* a-Ga-Zn-O (cation ratio Ga:Zn = 1:1), O atom (bonded to 3 Ga; 3.50 Å from the defect) at an O vacancy holding one H (charge -1; as H on metal; the missing O was bonded to 1 Ga and 2 Zn; nearest metals Zn at 1.5 Å, Zn at 2.1 Å, Ga at 2.7 Å, Ga at 2.9 Å and Ga at 3.4 Å): r²SCAN (remark: not checked against measurements; a learned potential made the glass; metals trap two of the electrons; without the cell's charged background, about 0.2 eV higher per unit of positive charge; with the core hole its sign may differ) initial-state contribution to the O 1s binding energy shift from the average over O atoms in the defect-free film 0.06 eV, change in the atom's initial-state O 1s binding energy on introducing the defect -0.49 eV
* amorphous mixed oxide of indium, gallium and zinc in the atomic proportions 1:3:6, O atom (neighbours Zn at 1.85 Å (which has 3 O), Zn at 2.03 Å (4 O), Zn at 2.07 Å (4 O), In at 2.18 Å (5 O)), quenched structure 8, no defects: r²SCAN (remark: not checked against measurements; a learned potential made the glass) initial-state contribution to the O 1s binding energy shift from the average over O atoms in the defect-free film 0.08 eV
* amorphous mixed oxide of indium, gallium and zinc in the atomic proportions 2:3:1, O atom (bonded to 2 In and 1 Ga; 2.79 Å from the defect) at interstitial H (charge +1; as a hydroxyl; nearest metals Ga at 2.4 Å, Ga at 2.5 Å, Ga at 2.9 Å, Ga at 2.9 Å and In at 3.4 Å): r²SCAN (remark: not checked against measurements; a learned potential made the glass; without the cell's charged background, about 0.2 eV higher per unit of positive charge; with the core hole its sign may differ) initial-state contribution to the O 1s binding energy shift from the average over O atoms in the defect-free film -0.59 eV, change in the atom's initial-state O 1s binding energy on introducing the defect -0.03 eV
* a-In-Zn-O (cation ratio In:Zn = 2:1), O atom (bonded to 2 In and 2 Zn; 3.99 Å from the defect) at interstitial H (charge -1; as a hydroxyl; nearest metals Zn at 2.4 Å, Zn at 2.6 Å, In at 2.7 Å, In at 2.8 Å and In at 2.8 Å): r²SCAN (remark: not checked against measurements; a learned potential made the glass; it may ionize in a larger cell; metals trap two of the electrons, and in HSE06 such forms are almost never as stable as charge +1; without the cell's charged background, about 0.2 eV higher per unit of positive charge; with the core hole its sign may differ) initial-state contribution to the O 1s binding energy shift from the average over O atoms in the defect-free film 0.18 eV, change in the atom's initial-state O 1s binding energy on introducing the defect 0.04 eV
* amorphous mixed oxide of indium, gallium and zinc in the atomic proportions 1:4:1, O atom (bonded to 2 In and 1 Ga; 3.71 Å from the defect) at interstitial H (charge +1; as a hydroxyl; nearest metals Ga at 2.3 Å, Ga at 2.6 Å, In at 2.7 Å, Zn at 3.0 Å and Ga at 3.2 Å): r²SCAN (remark: not checked against measurements; a learned potential made the glass; without the cell's charged background, about 0.2 eV higher per unit of positive charge; with the core hole its sign may differ) initial-state contribution to the O 1s binding energy shift from the average over O atoms in the defect-free film 0.25 eV, change in the atom's initial-state O 1s binding energy on introducing the defect 0.12 eV
* a-In-Ga-O (cation ratio In:Ga = 1:2), O atom (bonded to 2 In and 1 Ga; 2.63 Å from the defect) at an O vacancy (charge +2; the missing O was bonded to 1 In and 2 Ga; nearest metals Ga at 1.8 Å, In at 2.1 Å, Ga at 2.6 Å, Ga at 3.2 Å and In at 3.3 Å): r²SCAN (remark: not checked against measurements; a learned potential made the glass; includes a lasting rearrangement of the glass; without the cell's charged background, about 0.2 eV higher per unit of positive charge; with the core hole its sign may differ) initial-state contribution to the O 1s binding energy shift from the average over O atoms in the defect-free film -0.05 eV, change in the atom's initial-state O 1s binding energy on introducing the defect 0.24 eV
* amorphous Ga-Zn oxide (Ga:Zn = 1:2), O atom (bonded to 2 Ga and 1 Zn; 3.81 Å from the defect) at an O vacancy (charge +2; the missing O was bonded to 1 Ga and 2 Zn; nearest metals Zn at 2.1 Å, Zn at 2.1 Å, Ga at 2.5 Å, Zn at 2.9 Å and Zn at 3.3 Å): r²SCAN (remark: not checked against measurements; a learned potential made the glass; includes a lasting rearrangement of the glass; without the cell's charged background, about 0.2 eV higher per unit of positive charge; with the core hole its sign may differ) initial-state contribution to the O 1s binding energy shift from the average over O atoms in the defect-free film 0.12 eV, change in the atom's initial-state O 1s binding energy on introducing the defect 0.14 eV
* amorphous mixed oxide of indium, gallium and zinc in the atomic proportions 4:1:1, O atom (bonded to 4 In; 3.52 Å from the defect) at an O vacancy with one H 4.0 Å away (charge -1; as H on metal; the missing O was bonded to 4 In; the metals nearest to the vacant site are In at 1.7 Å, In at 1.9 Å, In at 2.0 Å, Zn at 3.7 Å and Ga at 3.8 Å): r²SCAN (remark: not checked against measurements; a learned potential made the glass; metals trap two of the electrons, and in HSE06 such forms are almost never as stable as charge +1; without the cell's charged background, about 0.2 eV higher per unit of positive charge; with the core hole its sign may differ) initial-state contribution to the O 1s binding energy shift from the average over O atoms in the defect-free film 0.04 eV, change in the atom's initial-state O 1s binding energy on introducing the defect -0.31 eV